First-principles data

bare (110)-oriented Mo, band of the rock of CH3 bonded to three Mo (the higher in wavenumber of 2 such; one mode per cell) at the reacting site after the step Pt(MeCp)Me3 → Pt(MeCp)Me2* + Me*, in-plane cell area of 1.1 nm² by PBEsol (remark: not checked against measurements; other bonds also changed, which the equation doesn't show; the product may have lower forms) -> infrared intensity (per cell, field normal to the surface) 0.3 km/mol
a-SiO2 terminated by OH at an areal density of 4.1 nm⁻², band of the O-H stretch of hydrogen-bonded OH bonded to Si (the higher in wavenumber of 2 such; one mode per cell) at the reacting site before the step (O)2Hf(NEtMe)2* + H2O → (O)2Hf(NEtMe)(OH)* + HNEtMe (earlier: Hf(NEtMe)4 binds at O-H and loses NEtMe as HNEtMe, then the grafted group loses NEtMe as HNEtMe to another O-H), in-plane cell area of 1.5 nm² by rev-vdW-DF2 (remark: not checked against measurements; one small patch, and a learned potential made the glass) -> infrared intensity (per cell, field normal to the surface) 1.9 km/mol
Si(111) covered with hydrogen except at the reacting site, band of the bend of SiH bonded to three Si (4 modes per cell) beside the reacting site before the step SiH2Cl2(g) → SiHCl2* + H* (at two neighbouring top atoms (bare Si and bare Si)), in-plane cell area of 1.2 nm² by rev-vdW-DF2 (remark: not checked against measurements) -> infrared intensity (per cell, field normal to the surface) 0.0 km/mol
bare (0001)-oriented Ru, band of the antisymmetric Ru-O stretch of O bonded to three Ru (2 modes per cell) at the reacting site after the step OMe* → O* + CH3* (earlier: OMe is adsorbed alone), in-plane cell area of 1.0 nm² by PBEsol (remark: not checked against measurements; the product may have lower forms) -> infrared intensity (per cell, field normal to the surface) 0.0 km/mol